Computed values

| compound | system | functional | remark | result |
|---|---|---|---|---|
| substitutional N on the O site in the TiN(111)/m-HfO₂(001)/TiN(111) metal–insulator–metal stack | 1.1 Å from the electrode's outer plane at interface 1, at a site bonded to 2 Hf + 1 Ti, 6.3×10¹³ per cm² | r2SCAN | one site in one model; the defect moves or rebonds away from this site | number of Bader electrons that the electrode gains from the defect -0.91; length of the N atom's shortest bond, to Ti 1.93 Å; Bader charge of the N atom -1.77 e |
| Si₃N₄(0001) (β phase, NH₂: 6.0 nm⁻², NH: 6.0 nm⁻²) | Hf atom (in C9H17HfN2; bonded to 2 N and 5 C, and to N of the surface) of the adsorbed product of the step N-H* + HfCp(NMe2)3 → N-Hf(C5H5)(NMe2)2* + HNMe2, coverage 0.67 per nm² | r2SCAN+rVV10 | the product may have lower forms | shortest bond length Hf-N 2.04 Å; longest bond length Hf-N 2.07 Å; shortest bond length Hf-C 2.53 Å; longest bond length Hf-C 2.56 Å; bond length Hf-N (to the surface) 2.06 Å; height above the adsorbate-free surface's top heavy atom 2.1 Å |